DFT results

DFT-r2SCAN gives the neutral V$_\text{Ag}$ defect (site 2 of 4) in Sr$_{3}$MgAg$_{8}$ (space group Cm) (supercell size: 36 atoms) a N(E) within ~0.4 eV of E$_{F}$ of 0.467 states/eV per atom. r²SCAN+D3(BJ) predicts that Zr$_{5}$Sn$_{3}$S (space group P6$_{3}$/mcm) has a N(E) within ~0.4 eV of E$_{F}$ of 0.465 states/eV per atom. r²SCAN+rVV10 gives the neutral V$_\text{N}$ defect in Ca$_{9}$In$_{3}$N$_{2}$ (space group P$\bar{3}$m1) (supercell size: 28 atoms) a N(E) within ~0.4 eV of E$_{F}$ of 0.780 states/eV per atom. mBEEF gives the neutral Ni$_\text{Au}$ defect in Ni$_{7}$Au$_{2}$ (space group P$\bar{3}$1m) (supercell size: 27 atoms) (remark: doubtful: the cells may be in different spin or electronic states, so their differences needn't come from the stated change) a N(E) within ~0.4 eV of E$_{F}$ of 0.781 states/eV per atom, a spin polarization near the Fermi level of -63.90 %, a total spin moment m$_{s}$ of the cell of 18.61 μB and a maximum local spin moment of 0.984 μB. DFT-r2SCAN gives the neutral Mg$_\text{Zn}$ defect in Ba$_{3}$Mg$_{4}$Zn$_{4}$ (space group I$\bar{4}$2m) (supercell size: 33 atoms) a N(E) within ~0.4 eV of E$_{F}$ of 0.753 states/eV per atom. HISS predicts that the Zn$_\text{Al}$ defect (next to 4 Rh and 4 Ru) in Ru$_{3}$RhAl$_{4}$ (space group P4/mmm) (substitution level 1/16) has a N(E) within ~0.4 eV of E$_{F}$ of 0.432 states/eV per atom. rev-vdW-DF2 gives SrYMg$_{4}$Pt$_{2}$ (space group Pm) a N(E) within ~0.4 eV of E$_{F}$ of 0.539 states/eV per atom. AM05 predicts that Co$_{5}$Ir$_{7}$ (space group Cmmm) has a N(E) within ~0.4 eV of E$_{F}$ of 1.332 states/eV per atom, a spin polarization near the Fermi level of -8.82 % and a maximum local spin moment of 1.405 μB.